First-principles data

r2SCAN gives SrGd2O4 (space group Fd-3m, cubic) a largest phonon frequency in the Brillouin zone of 544 1/cm, a DOS-weighted average phonon frequency ω_av of 268 1/cm, a Debye temperature from the mean phonon frequency of 515 K, a largest phonon band gap of 62 1/cm, a vibrational zero-point energy of 49.9 meV/atom and a constant-volume specific heat (Cv, 298 K) of 0.319 J/g·K.